Calculated properties

crystal	case	method	remark	q_Cl from Bader charge analysis, averaged over added Cl with 1 Si in the first coordination shell [e]	mean bonded Cl-Si interatomic distance, added Cl attached to 1 Si [Å]
H-passivated 4H-SiC(000-1), one H on each outermost C, after 2.0 HCl per nm² have been taken up	lateral cell area of 0.98 nm²	r2SCAN+rVV10	a rebuilt layer, which a real surface needn't reach; on the hexagonally stacked one of this polytype's two terraces	-0.80	2.113